formula; case; functional; remark; result
amorphous Ga-Zn oxide (Ga:Zn = 5:1); "O atom (bonded to 3 Ga; 2.73 Å from the defect) at an O vacancy (charge 0; the missing O was bonded to 2 Ga and 1 Zn; nearest metals Ga at 1.6 Å, Ga at 1.7 Å, Zn at 2.6 Å, Ga at 3.0 Å and Ga at 3.3 Å)"; DFT (r2SCAN); "such values missed their lab check; a learned potential made the glass"; "quadrupole coupling C_Q of ¹⁷O 6.06 MHz; field-gradient asymmetry η 0.32"
amorphous In-Ga-Zn oxide (In:Ga:Zn = 2:3:1); "O atom (bonded to 1 In and 2 Ga; 2.67 Å from the defect) at an O vacancy (charge 0; the missing O was bonded to 2 In and 1 Ga; nearest metals Ga at 1.5 Å, In at 1.7 Å, In at 2.5 Å, Ga at 2.8 Å and Zn at 3.1 Å)"; HSE06 on r2SCAN geometries; "such values missed their lab check; a learned potential made the glass"; quadrupole coupling C_Q of ¹⁷O 5.82 MHz
amorphous 2:1:3 indium-gallium-zinc oxide; "O atom (bonded to 2 In, 1 Ga and 1 Zn; 3.07 Å from the defect) at an O vacancy holding one H (charge +1; as H on metal; the missing O was bonded to 2 In and 2 Zn; nearest metals Zn at 2.0 Å, In at 2.3 Å, In at 2.3 Å, Zn at 3.0 Å and Zn at 3.1 Å)"; HSE06 on r2SCAN geometries; "such values missed their lab check; a learned potential made the glass"; quadrupole coupling C_Q of ¹⁷O -2.94 MHz
amorphous 3:1:1 indium-gallium-zinc oxide; O atom (bonded to 3 In and 1 Ga at 2.05 to 2.32 Å), defect-free quenched configuration #5; HSE06 on r2SCAN geometries; "such values missed their lab check; a learned potential made the glass; the sign means little, as η is near 1"; quadrupole coupling C_Q of ¹⁷O 2.83 MHz
amorphous In-Ga-Zn oxide (In:Ga:Zn = 2:1:2); "O atom (bonded to 2 In and 2 Ga; 3.41 Å from the defect) at interstitial H (charge +1; as a hydroxyl; nearest metals Zn at 2.5 Å, Zn at 2.5 Å, Ga at 2.5 Å, In at 2.7 Å and In at 3.2 Å)"; HSE06 on r2SCAN geometries; "such values missed their lab check; a learned potential made the glass"; quadrupole coupling C_Q of ¹⁷O 1.90 MHz
amorphous In-Zn oxide (In:Zn = 5:1); "O atom (bonded to 4 In; 3.99 Å from the defect) at an O vacancy (charge +2; the missing O was bonded to 4 In; nearest metals In at 2.4 Å, In at 2.4 Å, In at 2.5 Å, In at 2.6 Å and Zn at 3.7 Å)"; HSE06 on r2SCAN geometries; "such values missed their lab check; a learned potential made the glass"; quadrupole coupling C_Q of ¹⁷O 2.93 MHz
amorphous In2O3; "O atom (of a hydroxyl; neighbours In at 2.16 Å (which has 6 O), In at 2.19 Å (5 O), In at 2.63 Å (6 O); H at 0.978 Å; 0.98 Å from the defect) at two interstitial H from a split H2 (charge 0; as one H on metal and a hydroxyl; the metals nearest to either H are In at 1.9 Å, In at 2.1 Å, In at 2.6 Å, In at 2.6 Å and In at 3.1 Å)"; HSE06 on r2SCAN geometries; "such values missed their lab check; a learned potential made the glass; includes a lasting rearrangement of the glass; the sign means little, as η is near 1"; "quadrupole coupling C_Q of ¹⁷O -5.24 MHz; field-gradient asymmetry η 0.98"
amorphous In-Ga oxide (In:Ga = 1:5); O atom (bonded to 3 Ga at 1.81 to 2.03 Å), defect-free, quenched sample 5; DFT (r2SCAN); "such values missed their lab check; a learned potential made the glass"; "quadrupole coupling C_Q of ¹⁷O 4.66 MHz; field-gradient asymmetry η 0.29"
amorphous 3:2:1 indium-gallium-zinc oxide; "O atom (bonded to 3 In and 1 Zn; 3.35 Å from the defect) at an O vacancy (charge +2; the missing O was bonded to 1 Ga and 3 Zn; nearest metals Zn at 2.4 Å, Zn at 2.5 Å, Zn at 2.6 Å, Ga at 2.7 Å and In at 3.1 Å)"; LAK on r2SCAN geometries; "such values missed their lab check; a learned potential made the glass"; quadrupole coupling C_Q of ¹⁷O 2.04 MHz
a-InGaO (In:Ga = 1:1); "O atom (bonded to 1 In and 2 Ga; to 2 In and 2 Ga without the defect; 3.49 Å from the defect) at an O vacancy (charge +2; the missing O was bonded to 1 In and 2 Ga; nearest metals Ga at 1.8 Å, In at 1.9 Å, Ga at 2.9 Å, Ga at 3.2 Å and In at 3.7 Å)"; HSE06 on r2SCAN geometries; "such values missed their lab check; a learned potential made the glass"; quadrupole coupling C_Q of ¹⁷O 6.02 MHz
a-InGaZnO₄ (cooling rate 3 K/ps); "O atom (bonded to 2 In and 2 Ga; 2.53 Å from the defect) at an O vacancy (charge +2; the missing O was bonded to 2 In and 1 Ga; nearest metals In at 2.0 Å, Ga at 2.1 Å, Ga at 2.5 Å, In at 2.7 Å and Ga at 3.3 Å)"; LAK on r2SCAN geometries; "such values missed their lab check; a learned potential made the glass"; quadrupole coupling C_Q of ¹⁷O -2.22 MHz
amorphous In-Zn oxide (In:Zn = 2:1); "O atom (bonded to 2 In and 2 Zn; 3.50 Å from the defect) at an O vacancy (charge +2; the missing O was bonded to 2 In and 1 Zn; nearest metals In at 2.4 Å, Zn at 2.6 Å, In at 2.8 Å, In at 3.0 Å and In at 3.1 Å)"; DFT (r2SCAN); "such values missed their lab check; a learned potential made the glass"; "quadrupole coupling C_Q of ¹⁷O 2.25 MHz; field-gradient asymmetry η 0.16"
a-GaZnO (Ga:Zn = 1:1); "O atom (bonded to 2 Ga and 1 Zn; 3.35 Å from the defect) at interstitial H (charge +1; as a hydroxyl; nearest metals Ga at 2.4 Å, Zn at 2.7 Å, Ga at 2.8 Å, Zn at 2.8 Å and Ga at 3.4 Å)"; LAK on r2SCAN geometries; "such values missed their lab check; a learned potential made the glass; the sign means little, as η is near 1"; quadrupole coupling C_Q of ¹⁷O -4.10 MHz
amorphous In-Zn oxide (In:Zn = 1:5); "O atom (bonded to 1 In and 2 Zn; 3.64 Å from the defect) at interstitial H (charge -1; as a hydroxyl; nearest metals Zn at 2.4 Å, Zn at 2.5 Å, Zn at 2.7 Å, Zn at 2.8 Å and In at 2.8 Å)"; LAK on r2SCAN geometries; "such values missed their lab check; a learned potential made the glass; it may ionize in a larger cell; metals trap two of the electrons, and in HSE06 such forms are almost never as stable as charge +1; includes a lasting rearrangement of the glass; the sign means little, as η is near 1"; quadrupole coupling C_Q of ¹⁷O -3.05 MHz
amorphous 1:4:1 indium-gallium-zinc oxide; "O atom (bonded to 2 In and 2 Ga; to 1 In and 2 Ga without the defect; 3.36 Å from the defect) at an O vacancy holding one H (charge -1; as H on metal; the missing O was bonded to 1 In and 2 Ga; nearest metals In at 1.8 Å, Ga at 1.8 Å, Ga at 2.4 Å, Ga at 3.2 Å and Ga at 3.3 Å)"; HSE06 on r2SCAN geometries; "such values missed their lab check; a learned potential made the glass; metals trap two of the electrons, and in HSE06 such forms are almost never as stable as charge +1"; quadrupole coupling C_Q of ¹⁷O 2.98 MHz
a-InGaO (In:Ga = 3:1); "O atom (bonded to 3 In and 1 Ga; 1.98 Å from the defect) at interstitial H (charge +1; as a hydroxyl; nearest metals Ga at 2.2 Å, In at 2.6 Å, In at 3.0 Å, Ga at 3.1 Å and In at 3.2 Å)"; DFT (r2SCAN); "such values missed their lab check; a learned potential made the glass"; "quadrupole coupling C_Q of ¹⁷O -2.60 MHz; field-gradient asymmetry η 0.75"